DFT results

With r²SCAN, we obtain for the (11-20) BiAu3O6 surface (space group R3m) an ionization potential of 7.25 eV. Calculations on the (011) Y3BiO7 surface (space group Cmcm) with r²SCAN yield an ionization potential of 6.09 eV. With r²SCAN, we obtain for the (010) surface of Zn2Ge3O8 (space group Pmn21) an ionization potential of 7.16 eV. With r²SCAN, we obtain for the (110) Na2MoTe4O12 surface (space group C2/c) an ionization potential of 5.92 eV. Calculations on the (21-34) Ca3MoO6 surface (space group R-3) with r²SCAN yield an ionization potential of 4.58 eV. Calculations on the (100) Nd3NS3 surface (space group Pnma) with r²SCAN (remark: 4f levels left out) yield an ionization potential of 5.04 eV. Calculations on the (103) Ba2PdH4 surface (space group I4/mmm) with r2SCAN+rVV10 yield an ionization potential of 3.94 eV. With r²SCAN, we obtain for the (112) CoScO3 perovskite surface (nonmagnetic calculation) an ionization potential of 5.89 eV. Calculations on the (210) Cd3BeTe4 surface (space group Pmn2_1) with r2SCAN+rVV10 yield an ionization potential of 5.53 eV. With r2SCAN+rVV10, we obtain for the (01-12) surface of GaF3 (space group R-3c) an ionization potential of 10.11 eV. Calculations on the (131) Sc4Ti2C5 surface (space group C2/m) with r²SCAN yield an ionization potential of 3.97 eV. With r2SCAN+rVV10, we obtain for the (110) chalcopyrite zinc silicon diphosphide surface an ionization potential of 5.80 eV. With r2SCAN+U+rVV10, we obtain for the (100) Cu2Ti3O8 surface (space group C2/m) an ionization potential of 7.03 eV. Calculations on the (100) zirconium(II) bromide surface (space group P-1) with r2SCAN+rVV10 yield an ionization potential of 4.92 eV. Calculations on the (011) NaLi6Pb8Cl24 surface (space group P-1) with r²SCAN yield an ionization potential of 7.17 eV. With r²SCAN, we obtain for the (11-22) BaSi4O9 surface (space group P-6c2) an ionization potential of 6.70 eV. Calculations on the (100) CsNbBAsO6 surface (space group Pna2_1) with r²SCAN yield an ionization potential of 5.29 eV. With r²SCAN, we obtain for the (010) surface of CsBiO(SO4) (space group P-1) an ionization potential of 5.47 eV. With r²SCAN, we obtain for the (110) surface of antiperovskite Ca3SnO (space group Pm-3m) an ionization potential of 1.87 eV. Calculations on the (10-10) KAgF2 surface (space group P6_3/mmc) with r²SCAN yield an ionization potential of 4.84 eV. With r²SCAN, we obtain for the (021) Sr3(SO4)F4 surface (space group Pmma) an ionization potential of 6.33 eV. Calculations on the (001) surface of Cs2GaAlSe3S (space group C2/c) with r²SCAN yield an ionization potential of 4.61 eV. With r2SCAN+rVV10, we obtain for the (021) beryllium difluoride surface (space group Cmcm) an ionization potential of 10.47 eV. With r²SCAN, we obtain for the (10-10) La2Ti3O9 surface (space group P-3c1) an ionization potential of 6.67 eV.